{"compound": "ordered Sc0.5In0.5N", "space_group": "R-3m", "method": "PET-MAD-S 1.6 (machine-learned potential)", "formation energy [eV atom⁻¹]": -1.08}
{"compound": "ScAuSn", "space_group": "P6_3/mmc", "method": "MACE-MPA-0 (machine-learned potential)", "formation energy [eV atom⁻¹]": -0.61}
{"compound": "WSiC2", "space_group": "P3m1", "method": "r2SCAN", "formation energy [eV atom⁻¹]": 0.16}
{"compound": "Zr2TiC3", "space_group": "P-3m1", "method": "r2SCAN", "formation energy [eV atom⁻¹]": -1.00}